DFT results

When Ge6 Ru7 Zr4 (Im-3m, #229) is calculated with HSE06, the theoretical lowest direct bandgap is 0.64 eV.
We ran r²SCAN on In2 Na2 S6 Si1 (Cc, #9) and found that its theoretical lowest direct bandgap is 2.85 eV. In the lab, In2 Na2 S6 Si1 (Cc) shows a band gap of 3.27 eV (monoclinic).